Simulation summary

Q: What does transition-state theory on HSE06-D3(BJ)//r2SCAN+rVV10 with a CCSD(T) cluster correction give for the reaction O-GeH3* + H2O → O-GeH2(OH)* + H2 (co-reactant's ligand exchange; following O-H* + Ge2H6 → O-GeH3* + GeH4; the grafted Ge is bonded to one O of the surface; GeH3 = germyl) on α-cristobalite SiO2(101) with 4.9 single silanols per nm² (1.63 nm² cell) (remark: r2SCAN+rVV10 missed its lab check on barriers)?
A: The log10 of the rate of crossing the barrier in s⁻¹ (from the gas at 1 Torr, per free site, 100 °C) is -19.6, the log10 of the rate of crossing the barrier in s⁻¹ (from the gas at 1 Torr, per free site, 200 °C) is -15.5, the log10 of the rate of crossing the barrier in s⁻¹ (from the gas at 1 Torr, per free site, 300 °C) is -12.9, the log10 of the rate of crossing the barrier in s⁻¹ (from the gas at 1 Torr, per free site, 400 °C) is -11.0, the log10 of the rate constant of crossing the barrier in s⁻¹ (from the adsorbed state, 100 °C) is -17.3 and the log10 of the rate constant of crossing the barrier in s⁻¹ (from the adsorbed state, 200 °C) is -11.5.